Calculations on LiAgB2Se4 (space group I-4) with PBEsol yield a calculated band gap of 1.79 eV.
With SCAN+rVV10, we obtain for tetragonal LaSb2O4Cl (space group P4/mmm, tetragonal) (constrained to the LuSb2O4Cl lattice) a calculated band gap of 0.94 eV.
With BEEF-vdW, we obtain for TaV2Pd2 (space group Fmmm) a calculated band gap of 0.00 eV.
Calculations on monoclinic tin silicide (SnSi7) (space group Cm, monoclinic) with GW (G₀W₀@HSE06) yield a calculated band gap of 0.93 eV.